- rock-salt MgO, substitutional Re on the Mg site, charge +2, spin 3/2, about Oh symmetry, nucleus: Mg with 6 O at 2.05 to 2.15 Å, 3.04 Å from the atom with the most spin, mean of 12 alike: hybrid DFT (HSE06) (remark: the isotropic part lacks core polarization) principal ²⁵Mg hyperfine value (smallest in size) -0.36 MHz, principal ²⁵Mg hyperfine value (middle in size) -0.37 MHz, principal ²⁵Mg hyperfine value (largest in size) -0.83 MHz
- monoclinic ZrO2, Y-Mg pair (Y_Zr–Mg_Zr), charge 0, spin 1/2, about C1 symmetry, nucleus: Mg with 6 O at 1.98 to 2.30 Å, part of the defect, 2.3 Å from the atom with the most spin: hybrid DFT (HSE06) (remark: the isotropic part lacks core polarization) principal ²⁵Mg hyperfine value (smallest in size) -0.02 MHz, principal ²⁵Mg hyperfine value (middle in size) 0.75 MHz, principal ²⁵Mg hyperfine value (largest in size) 0.87 MHz